DFT results

At the DFT (r2SCAN) level, PdBiTeO6 (P-31c, trigonal) shows a ρ_calc of 7.42 g/cm3.
According to DFT (r2SCAN), Pb2KP5O15 (Pc, monoclinic) has a ρ_calc of 4.37 g/cm3.